With r2SCAN, we obtain for Sc3O4I [Cmcm] an electron m* (∥ a) of 1.0 m0, an effective electron mass in the c direction of 1.7 m0 and a b-axis electron effective mass of 9.8 m0.
With r2SCAN, we obtain for the Hf-Ti-Zn compound Hf2TiZn6 [P6/mmm] a NN Zn–Zn separation of 2.44 Å, a minimum Ti–Zn interatomic distance of 2.88 Å and a minimum Hf–Zn interatomic distance of 2.91 Å.
With r2SCAN, we obtain for ZrCrP [I4/mmm] an average Bader volume of Zr of 14.6 Å³, an average Bader volume of Cr of 11.6 Å³ and an average Bader volume of P of 20.1 Å³.
With r²SCAN+rVV10, we obtain for C7H9CuNO7P2 [P-1] a minimum H–O interatomic distance of 0.97 Å, a minimum N–H interatomic distance of 1.03 Å, a minimum H–C interatomic distance of 1.08 Å, a NN C–C separation of 1.37 Å, a minimum C–O interatomic distance of 1.42 Å and a minimum P–O interatomic distance of 1.49 Å.
With r2SCAN, we obtain for CoIn8 [P-62m] a magnetization M of 0.00 μB/atom.
Calculations on Pd5Ag5Au2 [C2/m] with r2SCAN yield a C11 of 175 GPa, a C12 of 127 GPa, a C13 of 129 GPa, a C22 of 179 GPa, a C23 of 122 GPa and a C33 of 177 GPa.
Calculations on Sc3Te4 (scandium telluride) [Pbam] with r²SCAN+rVV10 yield an electronic density of states at the Fermi level N(E_F) of 0.35 per eV per atom.
Calculations on CmVO4 [I4_1/amd] with r2SCAN yield a minimum V–O interatomic distance of 1.71 Å and a closest curium–oxygen separation of 2.39 Å.